First-principles data

DFT-PBEsol predicts that the Sc-Pd-Zn compound ScPd2Zn3 (P6/mmm, #191) has a basal-plane ρλ of 10.89 10⁻¹⁶ Ω m², a ρλ along the c-axis of 7.415 10⁻¹⁶ Ω m², a Poisson's ratio ν_H in the Hill approximation of 0.332, a polycrystalline longitudinal sound velocity of 4.920 km s⁻¹, a speed of sound (shear waves, polycrystal) of 2.468 km s⁻¹ and a Debye temperature from elastic constants of 328.9 K.
DFT (r2SCAN) predicts that Sc2AsSe (R-3m, #166) has a basal-plane ρλ of 13.93 10⁻¹⁶ Ω m² and a ρλ along the c-axis of 18.28 10⁻¹⁶ Ω m².
DFT-PBEsol gives Pt2PdCu3 (P4/mmm) a basal-plane ρλ of 6.680 10⁻¹⁶ Ω m², a ρλ along the c-axis of 10.60 10⁻¹⁶ Ω m², a Poisson's ratio ν_H in the Hill approximation of 0.367, a polycrystalline longitudinal sound velocity of 4.513 km s⁻¹, a speed of sound (shear waves, polycrystal) of 2.066 km s⁻¹ and a Debye temperature from elastic constants of 293.5 K.
DFT (r2SCAN) gives the Mg-Pd-Ag compound MgPd2Ag (P4/mmm, #123) (lattice parameters set to MgPd2Zn values) a basal-plane ρλ of 12.12 10⁻¹⁶ Ω m² and a ρλ along the c-axis of 10.24 10⁻¹⁶ Ω m².
DFT (r2SCAN) predicts that CoCuAl2 (P4/mmm) has a basal-plane ρλ of 7.834 10⁻¹⁶ Ω m² and a ρλ along the c-axis of 13.69 10⁻¹⁶ Ω m².
vdW-DF-cx gives the Ti-Ru compound Ti2Ru (I4/mmm, #139) a basal-plane ρλ of 6.846 10⁻¹⁶ Ω m² and a ρλ along the c-axis of 17.95 10⁻¹⁶ Ω m².
DFT-PBEsol predicts that HfZrVN3 (P3m1) (remark: not the ground state; doubtful) has a basal-plane ρλ of 7.789 10⁻¹⁶ Ω m², a ρλ along the c-axis of 10.06 10⁻¹⁶ Ω m², a Poisson's ratio ν_H in the Hill approximation of 0.258, a polycrystalline longitudinal sound velocity of 7.249 km s⁻¹, a speed of sound (shear waves, polycrystal) of 4.140 km s⁻¹ and a Debye temperature from elastic constants of 624.1 K.
DFT-PBEsol predicts that the Rh-Pt-Cu compound RhPtCu4 (P4/mmm, #123) has a basal-plane ρλ of 6.364 10⁻¹⁶ Ω m², a ρλ along the c-axis of 14.40 10⁻¹⁶ Ω m², a Poisson's ratio ν_H in the Hill approximation of 0.354, a polycrystalline longitudinal sound velocity of 4.850 km s⁻¹, a speed of sound (shear waves, polycrystal) of 2.307 km s⁻¹ and a Debye temperature from elastic constants of 333.9 K.
DFT-PBEsol predicts that α-Ti (P63/mmc) has a basal-plane ρλ of 12.40 10⁻¹⁶ Ω m² and a ρλ along the c-axis of 9.699 10⁻¹⁶ Ω m².
DFT-PBEsol predicts that the Mg-Ag-Cu compound MgAgCu2 (P4/mmm, #123) (lattice parameters set to MgRhCu2 values) has a basal-plane ρλ of 7.387 10⁻¹⁶ Ω m² and a ρλ along the c-axis of 7.456 10⁻¹⁶ Ω m².
DFT (r2SCAN) predicts that the V-Pd-Cu compound V2PdCu (P4/mmm, #123) (lattice parameters set to V2NiCu values) has a basal-plane ρλ of 5.441 10⁻¹⁶ Ω m² and a ρλ along the c-axis of 11.25 10⁻¹⁶ Ω m².
DFT (r2SCAN) gives the Mg-Zn-In-Sn compound MgZnInSn (P3m1, #156) a basal-plane ρλ of 14.28 10⁻¹⁶ Ω m² and a ρλ along the c-axis of 10.15 10⁻¹⁶ Ω m².
rVV10 gives strontium nitride (SrN2) (I4/mmm, #139) a basal-plane ρλ of 15.33 10⁻¹⁶ Ω m² and a ρλ along the c-axis of 7.346 10⁻¹⁶ Ω m².
DFT-PBEsol predicts that ordered Ta2Ge0.5Si0.5 (I422, #97) has a basal-plane ρλ of 18.85 10⁻¹⁶ Ω m², a ρλ along the c-axis of 14.38 10⁻¹⁶ Ω m², a Poisson's ratio ν_H in the Hill approximation of 0.292, a polycrystalline longitudinal sound velocity of 5.079 km s⁻¹, a speed of sound (shear waves, polycrystal) of 2.752 km s⁻¹ and a Debye temperature from elastic constants of 361.7 K.
DFT-PBEsol predicts that the Hf-Cu compound HfCu2 (P6/mmm, #191) has a basal-plane ρλ of 14.49 10⁻¹⁶ Ω m² and a ρλ along the c-axis of 11.28 10⁻¹⁶ Ω m².
DFT (LDA) gives rock-salt TiN (Fm-3m) (+0.5% biaxial strain in the (001) plane) a basal-plane ρλ of 5.952 10⁻¹⁶ Ω m², a ρλ along the c-axis of 5.862 10⁻¹⁶ Ω m², an energy difference ΔE with respect to the unstrained lattice of 1.003 meV per atom and a mean in-plane stress σ_∥ (positive = tensile) of 3.811 GPa.